Calculated properties

[PET-OMAD-S (machine-learned potential)] CaCdZnS3 [Cm]: polycrystalline shear modulus in the Voigt-Reuss-Hill approximation = 11.11 GPa, Hill Young's modulus EH = 31.28 GPa, ν (Hill average) = 0.407, polycrystalline longitudinal sound velocity = 4.457 km/s, speed of sound (shear waves, polycrystal) = 1.763 km/s, Debye temperature ΘD from the average sound velocity = 205.3 K
[PET-OMAD-S (machine-learned potential)] Ca2La2Al3GaSi4 [Cm]: polycrystalline shear modulus in the Voigt-Reuss-Hill approximation = 36.68 GPa, Hill Young's modulus EH = 91.59 GPa, maximum phonon frequency at Γ (simulation cell) = 433.6 cm-1, ΔE_mix vs. P-3m1 CaLaAl2Si2 and P-3m1 CaLaGa2Si2 = -3.701 meV/atom, ν (Hill average) = 0.249, polycrystalline longitudinal sound velocity = 5.284 km/s
[GGA-PBEsol] ordered MgSe0.5Te0.5 [P4/mmm]: polycrystalline shear modulus in the Voigt-Reuss-Hill approximation = 37.43 GPa, Hill Young's modulus EH = 91.88 GPa, relative energy vs. the R3m polymorph = 4.07 meV/atom, ν (Hill average) = 0.228, polycrystalline longitudinal sound velocity = 4.814 km/s
[GGA-PBEsol] ordered Cd0.25Hg0.75S0.75Se0.25 [R3m]: polycrystalline shear modulus in the Voigt-Reuss-Hill approximation = 15.49 GPa, Hill Young's modulus EH = 42.67 GPa, single-crystal elastic constant C11 = 84.12 GPa, single-crystal elastic constant C12 = 47.30 GPa, single-crystal elastic constant C13 = 41.95 GPa, single-crystal elastic constant C33 = 90.25 GPa
[PET-OMat-S (machine-learned potential)] YZrB4 [P6/mmm]: polycrystalline shear modulus in the Voigt-Reuss-Hill approximation = 189.2 GPa, Hill Young's modulus EH = 425.7 GPa, single-crystal elastic constant C11 = 442.7 GPa, single-crystal elastic constant C12 = 34.90 GPa, single-crystal elastic constant C13 = 95.06 GPa, single-crystal elastic constant C33 = 367.7 GPa
[MACE-MPA-0 (machine-learned potential)] TiSi2C3 [P3m1]: polycrystalline shear modulus in the Voigt-Reuss-Hill approximation = 94.87 GPa, Hill Young's modulus EH = 242.1 GPa, single-crystal elastic constant C11 = 347.5 GPa, single-crystal elastic constant C12 = 136.7 GPa, single-crystal elastic constant C13 = 84.29 GPa, single-crystal elastic constant C33 = 321.3 GPa
[MACE-MPA-0 (machine-learned potential)] NiMnCr4Se8 [F-43m]: polycrystalline shear modulus in the Voigt-Reuss-Hill approximation = 26.39 GPa, Hill Young's modulus EH = 70.60 GPa, single-crystal elastic constant C11 = 101.2 GPa, single-crystal elastic constant C12 = 57.95 GPa, single-crystal elastic constant C44 = 30.14 GPa, ν (Hill average) = 0.337
[PET-OMat-S (machine-learned potential)] ZrAuCd2 [P4/mmm]: polycrystalline shear modulus in the Voigt-Reuss-Hill approximation = 23.05 GPa, Hill Young's modulus EH = 63.95 GPa, single-crystal elastic constant C11 = 109.1 GPa, single-crystal elastic constant C12 = 103.3 GPa, single-crystal elastic constant C13 = 76.23 GPa, single-crystal elastic constant C33 = 122.1 GPa
[MACE-MPA-0 (machine-learned potential)] Ag3AuSn [Cm]: polycrystalline shear modulus in the Voigt-Reuss-Hill approximation = 16.73 GPa, Hill Young's modulus EH = 46.77 GPa, maximum phonon frequency at Γ (simulation cell) = 119.0 cm-1, ΔE_mix vs. I4/m Ag4Sn and I4/m Au4Sn = -26.79 meV/atom, ν (Hill average) = 0.397, polycrystalline longitudinal sound velocity = 2.976 km/s
[MACE-MPA-0 (machine-learned potential)] CuPd3Ni4 [R-3m]: polycrystalline shear modulus in the Voigt-Reuss-Hill approximation = 72.96 GPa, Hill Young's modulus EH = 191.7 GPa, single-crystal elastic constant C11 = 283.6 GPa, single-crystal elastic constant C12 = 121.5 GPa, single-crystal elastic constant C13 = 103.9 GPa, single-crystal elastic constant C33 = 317.6 GPa
[PET-MAD-S 1.6 (machine-learned potential)] Ta2TiAlN2 [P4/nmm]: polycrystalline shear modulus in the Voigt-Reuss-Hill approximation = 94.37 GPa, Hill Young's modulus EH = 245.3 GPa, single-crystal elastic constant C11 = 368.8 GPa, single-crystal elastic constant C12 = 209.2 GPa, single-crystal elastic constant C13 = 173.2 GPa, single-crystal elastic constant C33 = 182.8 GPa
[PET-OMat-S (machine-learned potential)] Zr2PdAl3 [R-3m]: polycrystalline shear modulus in the Voigt-Reuss-Hill approximation = 74.29 GPa, Hill Young's modulus EH = 184.7 GPa, single-crystal elastic constant C11 = 213.9 GPa, single-crystal elastic constant C12 = 54.65 GPa, single-crystal elastic constant C13 = 79.55 GPa, single-crystal elastic constant C33 = 226.7 GPa
[GGA-PBEsol] ordered RaSr0.5Ca0.5Br4 [C2/m]: polycrystalline shear modulus in the Voigt-Reuss-Hill approximation = 6.86 GPa, Hill Young's modulus EH = 19.11 GPa, maximum phonon frequency at Γ (simulation cell) = 155.6 cm-1, ΔE_mix vs. R-3m RaSrBr4 and R-3m RaCaBr4 = 1.258 meV/atom, ν (Hill average) = 0.392, polycrystalline longitudinal sound velocity = 2.828 km/s
[HSE] Cd2AlIn3O8 [R-3m]: polycrystalline shear modulus in the Voigt-Reuss-Hill approximation = 57.91 GPa, Hill Young's modulus EH = 154.4 GPa, maximum phonon frequency at Γ (simulation cell) = 642.9 cm-1, ΔE_mix vs. Fd-3m CdAl2O4 and Fd-3m CdIn2O4 = 31.25 meV/atom, ν (Hill average) = 0.333, polycrystalline longitudinal sound velocity = 5.910 km/s
[rVV10] SnTeSe4 [C2/m]: polycrystalline shear modulus in the Voigt-Reuss-Hill approximation = 15.18 GPa, Hill Young's modulus EH = 39.52 GPa, ν (Hill average) = 0.302
[EAM (force field)] Ti5Ta [P-62m] (remark: doubtful: the cell is unstable against strain in DFT): polycrystalline shear modulus in the Voigt-Reuss-Hill approximation = 31.73 GPa, Hill Young's modulus EH = 86.82 GPa, single-crystal elastic constant C11 = 145.4 GPa, single-crystal elastic constant C12 = 103.9 GPa, single-crystal elastic constant C13 = 69.77 GPa, single-crystal elastic constant C33 = 211.2 GPa
[PET-MAD-S 1.6+D3(BJ) (machine-learned potential)] Fr2Li3IBr4 [Cm]: polycrystalline shear modulus in the Voigt-Reuss-Hill approximation = 8.08 GPa, Hill Young's modulus EH = 20.88 GPa, maximum phonon frequency at Γ (simulation cell) = 333.1 cm-1, ΔE_mix vs. C2/m Fr2Li3I5 and C2/m Fr2Li3Br5 = 2.009 meV/atom, ν (Hill average) = 0.293, polycrystalline longitudinal sound velocity = 2.442 km/s
[PET-OMat-S (machine-learned potential)] ordered Ta1.5Nb0.5WZn [I4mm]: polycrystalline shear modulus in the Voigt-Reuss-Hill approximation = 83.79 GPa, Hill Young's modulus EH = 218.6 GPa, maximum phonon frequency at Γ (simulation cell) = 221.7 cm-1, ΔE_mix vs. P4/mmm Nb2WZn and P4/mmm Ta2WZn = 0.245 meV/atom, ν (Hill average) = 0.304, polycrystalline longitudinal sound velocity = 4.600 km/s
[PET-OMAD-S (machine-learned potential)] ordered InP0.5Sb0.5 [Pmn21]: polycrystalline shear modulus in the Voigt-Reuss-Hill approximation = 21.85 GPa, Hill Young's modulus EH = 57.20 GPa, ν (Hill average) = 0.309, Vickers hardness predicted by an empirical model = 3.299 GPa, polycrystalline longitudinal sound velocity = 3.839 km/s, speed of sound (shear waves, polycrystal) = 2.019 km/s
[PET-OMAD-S (machine-learned potential)] Zr3Nb3N4 [R32]: polycrystalline shear modulus in the Voigt-Reuss-Hill approximation = 116.4 GPa, Hill Young's modulus EH = 295.5 GPa, single-crystal elastic constant C11 = 364.2 GPa, single-crystal elastic constant C12 = 122.7 GPa, single-crystal elastic constant C13 = 144.8 GPa, single-crystal elastic constant C33 = 368.4 GPa
[GGA-PBEsol] ScZnAlO4 [R3m]: polycrystalline shear modulus in the Voigt-Reuss-Hill approximation = 70.85 GPa, Hill Young's modulus EH = 188.6 GPa, single-crystal elastic constant C11 = 284.5 GPa, single-crystal elastic constant C12 = 138.6 GPa, single-crystal elastic constant C13 = 130.8 GPa
[MACE-MPA-0 (machine-learned potential)] YRhAl5 [P4/mmm]: polycrystalline shear modulus in the Voigt-Reuss-Hill approximation = 75.74 GPa, Hill Young's modulus EH = 182.5 GPa, single-crystal elastic constant C11 = 199.3 GPa, single-crystal elastic constant C12 = 38.80 GPa, single-crystal elastic constant C13 = 60.85 GPa, single-crystal elastic constant C33 = 210.1 GPa
[PET-OMat-S (machine-learned potential)] ordered Ba0.5Sr0.5AuP [Imm2]: polycrystalline shear modulus in the Voigt-Reuss-Hill approximation = 30.75 GPa, Hill Young's modulus EH = 78.38 GPa, ν (Hill average) = 0.275, polycrystalline longitudinal sound velocity = 3.631 km/s, speed of sound (shear waves, polycrystal) = 2.024 km/s, Debye temperature ΘD from the average sound velocity = 229.1 K
[DFT-LDA] CdPbP2 [I-42d]: polycrystalline shear modulus in the Voigt-Reuss-Hill approximation = 29.10 GPa, Hill Young's modulus EH = 75.46 GPa, single-crystal elastic constant C11 = 86.53 GPa, single-crystal elastic constant C12 = 49.95 GPa, single-crystal elastic constant C13 = 49.27 GPa, single-crystal elastic constant C33 = 86.48 GPa
[MACE-MPA-0 (machine-learned potential)] Sc3TiCu4 [P4/mmm]: polycrystalline shear modulus in the Voigt-Reuss-Hill approximation = 42.14 GPa, Hill Young's modulus EH = 108.5 GPa, single-crystal elastic constant C11 = 130.7 GPa, single-crystal elastic constant C12 = 63.67 GPa, single-crystal elastic constant C13 = 62.84 GPa, single-crystal elastic constant C33 = 124.1 GPa
[PET-OMAD-S (machine-learned potential)] In2Al2AsBi3 [P3m1]: polycrystalline shear modulus in the Voigt-Reuss-Hill approximation = 16.10 GPa, Hill Young's modulus EH = 42.81 GPa, single-crystal elastic constant C11 = 65.13 GPa, single-crystal elastic constant C12 = 32.70 GPa, single-crystal elastic constant C13 = 25.44 GPa, single-crystal elastic constant C33 = 78.76 GPa
[PET-MAD-S 1.6+D3(BJ) (machine-learned potential)] ordered Cd0.8Mg0.2S0.2Te0.8 [R3m]: polycrystalline shear modulus in the Voigt-Reuss-Hill approximation = 12.52 GPa, Hill Young's modulus EH = 34.16 GPa, single-crystal elastic constant C11 = 62.33 GPa, single-crystal elastic constant C12 = 32.19 GPa, single-crystal elastic constant C13 = 29.54 GPa, single-crystal elastic constant C33 = 70.73 GPa
[SevenNet-0 (machine-learned potential)] ordered Cd2Sn0.5Si0.5O4 [P2/m]: polycrystalline shear modulus in the Voigt-Reuss-Hill approximation = 45.08 GPa, Hill Young's modulus EH = 122.5 GPa, maximum phonon frequency at Γ (simulation cell) = 764.7 cm-1, ν (Hill average) = 0.359, polycrystalline longitudinal sound velocity = 5.425 km/s, speed of sound (shear waves, polycrystal) = 2.544 km/s
[GGA-PBEsol] In2Ga4PSb5 [P3m1]: polycrystalline shear modulus in the Voigt-Reuss-Hill approximation = 27.92 GPa, Hill Young's modulus EH = 70.87 GPa, single-crystal elastic constant C11 = 92.05 GPa, single-crystal elastic constant C12 = 34.45 GPa, single-crystal elastic constant C13 = 24.54 GPa, single-crystal elastic constant C33 = 109.5 GPa
[GGA-PBEsol] In3GaP2Sb2 [Cm]: polycrystalline shear modulus in the Voigt-Reuss-Hill approximation = 26.95 GPa, Hill Young's modulus EH = 69.45 GPa, maximum phonon frequency at Γ (simulation cell) = 329.2 cm-1, ν (Hill average) = 0.289, Vickers hardness predicted by an empirical model = 4.069 GPa, polycrystalline longitudinal sound velocity = 4.146 km/s
[PET-OMAD-S (machine-learned potential)] VZn2Al [P4/mmm]: polycrystalline shear modulus in the Voigt-Reuss-Hill approximation = 79.06 GPa, Hill Young's modulus EH = 197.2 GPa, single-crystal elastic constant C11 = 219.7 GPa, single-crystal elastic constant C12 = 80.80 GPa, single-crystal elastic constant C13 = 86.36 GPa, single-crystal elastic constant C33 = 222.9 GPa
[MACE-MPA-0 (machine-learned potential)] NaIn3P2Se2 [P-4m2]: polycrystalline shear modulus in the Voigt-Reuss-Hill approximation = 7.23 GPa, Hill Young's modulus EH = 20.40 GPa, single-crystal elastic constant C11 = 72.52 GPa, single-crystal elastic constant C12 = 18.86 GPa, single-crystal elastic constant C13 = 30.30 GPa, single-crystal elastic constant C33 = 45.49 GPa